{"formula": "(10-11) rhombohedral Al3Cu2 surface", "sg": "R-3m, No. 166", "case": "4.9 Å film", "xc": "r2SCAN+D3(BJ)", "computed band gap [eV]": 0.00}
{"formula": "NaYAgIn", "case": "(110) film, about 8 Å thick, with Tl for the outermost In", "xc": "GGA-PBEsol", "computed band gap [eV]": 0.00}
{"formula": "(11-20) trigonal Si3CGe2 surface", "sg": "P3m1, No. 156", "case": "3.6 Å film", "xc": "GGA-PBE", "computed band gap [eV]": 0.53}
{"formula": "AlGa3P2As2", "sg": "Pm", "xc": "DFT-LDA", "computed band gap [eV]": 1.16}
{"formula": "SnGeSe4", "case": "isolated sheet", "xc": "GGA-PBE", "computed band gap [eV]": 0.26}
{"formula": "(10-10) L11 AgPt surface", "case": "4.1 Å film", "xc": "GGA-PBEsol", "computed band gap [eV]": 0.00}
{"formula": "titania(B)", "sg": "C2/m, No. 12", "xc": "r²SCAN", "computed band gap [eV]": 3.20, "experiment": "band gap = 3.0 eV (TiO2 (B), n-type)"}
{"formula": "(11-20) trigonal Na2BaS2 surface", "sg": "P-3m1, No. 164", "case": "13.6 Å film", "xc": "HSE06@PBE", "computed band gap [eV]": 3.42}